Computed values

TiMnFeAl (F4̄3m) | MACE-MPA-0 (machine-learned potential) | ΔE_f: -0.38 eV/atom
(101̄0) Fe₃Sn surface (P6₃/mmc), 4.6 Å thick film | PBEsol+SOC | N(E) within ~0.2 eV of E_F: 0.902 states/eV per atom | highest spin moment of any atom: 2.482 μB | magnitude of the largest atomic orbital magnetic moment: 0.073 μB
SnSiS₂Te₂ (P2₁) | MS0 | threshold energy for strong absorption (10 per micrometer): 2.025 eV | R(589 nm): 28.32 % | index of refraction at 589 nm: 3.160 | optical constant k at λ = 589 nm: 0.574 | index of refraction at 193 nm: 2.044 | optical constant k at λ = 193 nm: 1.872
BaLaNO (R3m), La-site Hf, 1/7 substitution | GGA-PBEsol | calculated width of the largest electronic gap close to E_F: 0.704 eV | calculated HOMO-LUMO gap: 0.000 eV
orthorhombic nickel germanide (Pnma) | GGA-PBEsol | N(E) within ~0.2 eV of E_F: 0.297 states/eV per atom
Mn₂FeAl (F4̄3m), neutral Al antisite on the Mn site (next to 4 Fe and 4 Mn), 32-atom supercell, referenced to the pure elements | GGA-PBEsol (remark: doubtful) | defect formation enthalpy ΔH_f: -0.50 eV
ZrPd₁₄Au (P4/mmm), neutral missing Pd atom (site 3 of 5), 32-atom supercell, referenced to the pure elements | HSE (remark: doubtful: it includes the strain energy of another functional's geometry) | defect formation enthalpy ΔH_f: 1.59 eV
Zr₄TiN₅ (I4/m), neutral N self-interstitial, 30-atom simulation cell | r²SCAN | N(E) within ~0.4 eV of E_F: 0.333 states/eV per atom
Ga₇AlP₈ (R3m) | r²SCAN | lattice parameter along the a axis: 3.857 angstrom | unit-cell parameter c: 75.58 angstrom
thortveitite-type Sc2Ge2O7 (C2/m), Cu substituting for Ge, 1 in 8 | r²SCAN | net spin magnetic moment per cell: 1 μB | highest spin moment of any atom: 0.395 μB
(110) MoPd₂ surface (Cmcm), 8.3 Å thick film | HSE | N(E) within ~0.2 eV of E_F: 0.652 states/eV per atom
Bi₂InSbTe₆, (010) surface slab, ~10 Å thick, indexed on the ordered crystal's axes, outermost Sb replaced by V | r²SCAN | net magnetization: 0.20 μB/atom
NbMoPt4 (Pmmm) | r²SCAN | cell volume per atom: 15.5 A^3/atom
(101̄0) RhZn₂Al₆ surface (P6̄2m), 12.3 Å thick film | DFT-LDA (remark: doubtful: it includes the strain energy of another functional's geometry) | surface formation energy: 1.26 J m⁻²
K₃BAs₂ (C2/c), As-site P, 1/8 substitution | HSE | lattice parameter along the a axis: 9.692 angstrom | unit-cell parameter b: 9.104 angstrom | unit-cell parameter c: 9.108 angstrom | avg. dopant–NN distance: 1.763 angstrom | change in cell volume per atom: -0.850 %
CaLa₂Si₂ (P4/mbm), neutral B at an interstitial site, 30-atom supercell, referenced to the pure elements | MS-PBEl (remark: doubtful: it includes the strain energy of another functional's geometry) | defect formation enthalpy ΔH_f: 1.21 eV
In₃N₂P (P3m1), neutral missing N atom (site 2 of 4), 36-atom simulation cell | GGA-PBEsol | N(E) within ~0.4 eV of E_F: 0.147 states/eV per atom
Zn₃S₂Te (R3m), Zn-site Al (next to 3 S and 1 Te), 1/12 substitution | GGA-PBEsol | ΔE_sub: 0.92 eV
Ga4TeSeS2 (Pm), sheet, 2 layers | r2SCAN+D3(BJ)-ATM (remark: doubtful) | conduction band minimum below the vacuum level: 3.65 eV
Cs₂AgAuCl₂Br₄ (I4/mmm) | r2SCAN+D3(BJ)+SOC | hole eff. mass (directional harmonic avg.): 0.414 m0
In₃AlGa₃P₂As₅ (Cm) | GGA-PBEsol | ΔE_f: -0.28 eV/atom
MgLa₃Y₂ (P4/mmm) | MACE-MPA-0 (machine-learned potential) | lowest Γ-point phonon frequency excluding acoustic modes (imaginary reported as negative): 50.19 cm⁻¹
HfTiCu (P4/nmm), (100) surface, 7.6 Å film | PBEsol+SOC | E_vac − E_F: 3.57 eV
Sr₂Bi₂O₂S₃ (C2/m) | HSE | calculated band-gap energy: 2.10 eV
(112̄0) NiCu₃Al₆ surface (P3m1), 8.2 Å thick film | GGA-PBEsol | calculated band-gap energy: 0.00 eV
ZrNi3Ge2Si2 (Pm), neutral Si vacancy (10-fold site), 32-atom cell, from the pure elements | HSE (remark: doubtful: it includes the strain energy of another functional's geometry) | defect formation enthalpy ΔH_f: 0.46 eV
Rb₂OsO₂F₄ (C2/m), neutral missing Os atom, 36-atom supercell, referenced to the pure elements | SevenNet-0 (machine-learned potential) | defect formation enthalpy ΔH_f: 5.98 eV
SrSeO4 (P21/c), (001) surface, 10.4 Å film | HSE | calculated band-gap energy: 5.81 eV
Y₄OsBr₄ (C2/c), Os-site Co, 1/4 substitution | GGA-PBEsol | ΔE_sub: 1.16 eV
TaNbMo₅P₇ (P3m1), neutral missing Mo atom (site 2 of 5), 42-atom simulation cell | r2SCAN+SOC | N(E) within ~0.4 eV of E_F: 0.397 states/eV per atom
(100) Ni₃Ge surface (I4/mmm), 5.4 Å thick film | PET-OMat-S (machine-learned potential) | surface formation energy: 1.82 J m⁻²
(101̄0) LaIr surface (P6₃/mmc), 3.8 Å thick film | TM | N(E) within ~0.2 eV of E_F: 0.846 states/eV per atom